First-principles data

* pseudomorphic niobium on iridium (100), 3 monolayers: r2SCAN+rVV10 work function 4.70 eV, shortest distance from the first layer to substrate Ir 2.83 Å, Bader charge per atom of the first layer 0.57 e, magnitude of the top layer's Hirshfeld spin moment per atom 0.00 μB, top layer's d-band centre relative to the Fermi level 0.84 eV
* acetylacetonate adlayer on the Ni/Si-terminated NiSi(111) slab, 1.54 nm² cell, acac: acetylacetonate: rev-vdW-DF2 work function (0.6 per nm²) 4.53 eV, mean Bader charge per adsorbate (0.6 per nm²) -2.09 e, work function (1.3 per nm²) 4.22 eV, mean Bader charge per adsorbate (1.3 per nm²) -2.10 e, work function (1.9 per nm²) 3.85 eV, mean Bader charge per adsorbate (1.9 per nm²) -2.06 e
* cobalt disilicide [No. 225], isolated 0.75 nm thick (110) slab, 4 atomic layers, with 5 O atoms/nm² adsorbed in an ordered layer on the top face: RPBE on rescaled r2SCAN geometries (remark: this method missed its lab check on elements' work functions) work function (mean of the top and bottom faces) 5.05 eV
* bare Cu(100) following nitrogen adsorption, 7.9 × 10¹⁴ cm⁻² N added, 1.01 nm² cell: r2SCAN+rVV10 (remark: this method missed its lab check on level shifts) work function 4.75 eV, change in work function from the unmodified surface 0.15 eV
* NiAl [Pm-3m], free-standing 0.61 nm thick (110) film, 3 atomic layers, with 8.6 Cl atoms/nm² adsorbed in an ordered layer on the top face: PBEsol on rescaled r2SCAN geometries (remark: this method missed its lab check on elements' work functions) work function (mean of the top and bottom faces) 4.67 eV
* CH adlayer on the N-terminated ε-TaN(10-11) surface, 1.12 nm² cell: rev-vdW-DF2 work function (5.4 per nm²) 4.49 eV, mean Bader charge per adsorbate (5.4 per nm²) -0.85 e, work function (7.1 per nm²) 4.39 eV, mean Bader charge per adsorbate (7.1 per nm²) -0.63 e, work function (8.9 per nm²) 4.15 eV, mean Bader charge per adsorbate (8.9 per nm²) -0.47 e
* ruthenium [No. 194], isolated 1.17 nm thick (10-10) slab, 10 atomic layers, both faces Ru-terminated and cut 0.78 Å above the next layer: PBEsol on rescaled r2SCAN geometries (remark: this method missed its lab check on elements' work functions) work function 4.91 eV
* bare Mo(110) following bromine adsorption, 3.6 × 10¹⁴ cm⁻² Br added, 0.84 nm² cell: r2SCAN+rVV10 (remark: this method missed its lab check on level shifts) work function 4.35 eV, change in work function from the unmodified surface -0.31 eV